Computed values

With PBEsol, we obtain for Cu₂AuSiS₄ (space group #121) an intrinsic resistivity at 300 K of 104.0 micro-ohm cm.
Calculations on ZnNiRhHf (space group #119) with PBEsol yield an intrinsic resistivity at 300 K of 11.8 micro-ohm cm.
With PBEsol, we obtain for MgAgAl (space group Cmcm) (on the lattice of MgCuAl) (remark: doubtful: a control may not isolate what it is meant to, or may not be quite as described) an intrinsic resistivity at 300 K of 11.2 micro-ohm cm.
Calculations on RuTa₂Ti (space group #139) with r²SCAN yield an intrinsic resistivity at 300 K of 17.6 micro-ohm cm.
In the lab, TaGeSi (P6222) shows a resistivity of 60 μΩ cm (298 K). Calculations on TaGeSi (space group #43) with PBEsol yield an intrinsic resistivity at 300 K of 28.2 micro-ohm cm.
Calculations on ZnY₅ (space group #123) with PBEsol yield an intrinsic resistivity at 300 K of 66.1 micro-ohm cm.
Calculations on SnAuLi (space group #194) with PBEsol yield an intrinsic resistivity at 300 K of 17.3 micro-ohm cm.
Calculations on Mo₃Nb₃Ge₂Si (space group #189) with r²SCAN yield an intrinsic resistivity at 300 K of 67.3 micro-ohm cm.
With PBEsol, we obtain for Nb₅TiN₆ (space group #155) an intrinsic resistivity at 300 K of 24.5 micro-ohm cm.
Calculations on MoTaSi (space group #46) with r²SCAN yield an intrinsic resistivity at 300 K of 59.8 micro-ohm cm.
With r²SCAN, we obtain for AlPdSr₂ (space group #160) an intrinsic resistivity at 300 K of 27.7 micro-ohm cm.
With PBEsol, we obtain for Ga₂Pt₂Ba (space group #139) (keeping the BaAu₂Ga₂ lattice) an intrinsic resistivity at 300 K of 31.7 micro-ohm cm.
Calculations on PtNbTi₂ (space group #225) with PBEsol yield an intrinsic resistivity at 300 K of 28.8 micro-ohm cm.
Calculations on InTi₃B₄ (space group #47) (keeping the Sc₃InB₄ lattice) with PBEsol yield an intrinsic resistivity at 300 K of 32.7 micro-ohm cm.
With r²SCAN, we obtain for hexagonal Laves phase Al₂Zr (remark: doubtful) an intrinsic resistivity at 300 K of 33.2 micro-ohm cm.
With r²SCAN, we obtain for W₃NbTa₂ (space group #65) an intrinsic resistivity at 300 K of 8.1 micro-ohm cm.
With r²SCAN, we obtain for LuZn (space group Pm-3m) (on the lattice of ZrZn) an intrinsic resistivity at 300 K of 24.7 micro-ohm cm.
With PBEsol, we obtain for NbV3CN3 (space group P3m1) (on the lattice of NbW3CN3) an intrinsic resistivity at 300 K of 46.6 micro-ohm cm.
With PBEsol, we obtain for NbTaC₂ (space group #141) an intrinsic resistivity at 300 K of 18.0 micro-ohm cm.
Calculations on CuTe₂ (space group #58) with r²SCAN yield an intrinsic resistivity at 300 K of 33.9 micro-ohm cm.
Calculations on GaPdNb (space group #187) with PBEsol yield an intrinsic resistivity at 300 K of 60.8 micro-ohm cm.
Calculations on LaAgIn5 (space group P4/mmm) with PBEsol yield an intrinsic resistivity at 300 K of 20.3 micro-ohm cm.
With r²SCAN, we obtain for W₃V (space group #123) an intrinsic resistivity at 300 K of 4.4 micro-ohm cm.
Calculations on AlZn₂Nb (space group #123) with PBEsol yield an intrinsic resistivity at 300 K of 7.1 micro-ohm cm.